Computed values

## HfTiO4 [P-1], Ce on Hf's site
HSE06 results
transition level above valence band (+2/0): 0.64 eV
transition level below conduction band (+2/0): 4.31 eV
transition level above valence band (0/-1): 3.28 eV
transition level below conduction band (0/-1): 1.67 eV